First-principles data

* B<sub>4</sub>CO<sub>4</sub> [I-4]: DFT-r2SCAN electron Frohlich coupling 1.07, electron polaron binding 150 meV, electron polaron mass 0.67 m_e, hole Frohlich coupling 2.56, mean longitudinal polar phonon 138 meV